Calculated properties

We ran HSE06 on W$_{\mathrm{Ta}}$ in corundum-type Mg$_{4}$Ta$_{2}$O$_{9}$ (remark: further charges may be stable) and found that its donor level (+/0) above E$_{v}$ is 4.10 eV, its donor level (+/0) below E$_{c}$ is 1.94 eV, its acceptor level (0/-) above E$_{v}$ is 5.14 eV, its acceptor level (0/-) below E$_{c}$ is 0.90 eV, its double acceptor level (-/2-) above E$_{v}$ is 5.46 eV and its double acceptor level (-/2-) below E$_{c}$ is 0.59 eV.
We ran r2SCAN+rVV10 with HSE06 band edges on F$_{\mathrm{Te}}$ in ordered CdTe$_{0.5}$Se$_{0.5}$ (I$\bar{4}$2d, no. 122) and found that its transition level (+/-) above E$_{v}$ is 1.29 eV and its transition level (+/-) below E$_{c}$ is 0.18 eV.
When P$_{\mathrm{N}}$ in SiN$_{2}$ (Pa$\bar{3}$, no. 205) is calculated with DD-RSH-CAM, the double donor level (2+/+) above E$_{v}$ is 0.38 eV, the double donor level (2+/+) below E$_{c}$ is 6.92 eV, the donor level (+/0) above E$_{v}$ is 0.89 eV and the donor level (+/0) below E$_{c}$ is 6.41 eV.
When the C$_{\mathrm{N}}$-Mg$_{\mathrm{B}}$ associate in hexagonal boron nitride is calculated with PBE0, the donor level (+/0) above E$_{v}$ is 1.14 eV.
We ran r2SCAN on the P$_{\mathrm{C}}$-O$_{\mathrm{i}}$ associate in 4H-silicon carbide (P6$_{3}$mc, no. 186) (remark: P_C–O_i(+1) is lower with its parts further apart) and found that its transition level (+/-) above E$_{v}$ is 1.48 eV.
We ran HSE06 on the Hf$_{\mathrm{Al}}$-Zn$_{\mathrm{Al}}$ associate in wurtzite aluminum nitride (remark: at or just beyond a band edge in HSE06) and found that its double acceptor level (-/2-) above E$_{v}$ is 5.95 eV and its double acceptor level (-/2-) below E$_{c}$ is -0.35 eV.
When Ba$_{\mathrm{Hf}}$ in BaHfN$_{2}$ (P4/nmm, no. 129) is calculated with HSE06, the transition level (4+/3+) above E$_{v}$ is 0.24 eV, the transition level (4+/3+) below E$_{c}$ is 2.04 eV, the double acceptor level (-/2-) above E$_{v}$ is 1.44 eV and the double acceptor level (-/2-) below E$_{c}$ is 0.85 eV.
We ran r2SCAN with HSE06 band edges on Si on B's site in KBOF2 (P21/c) (site 4e at 0.35 0.23 0.87) and found that its transition level (+/-) above E$_{v}$ is 5.71 eV and its transition level (+/-) below E$_{c}$ is 2.40 eV.